When orthorhombic Sc4GeSe2 in Cmcm is calculated with r2SCAN meta-GGA (remark: the magnetic order is undecided), the largest atomic moment is 0.09 μB, the magnetisation is 0.04 T, the size of the spin polarisation at Fermi level is 10 % and the lead of parallel spins over the best other order is 1 meV per magnetic atom.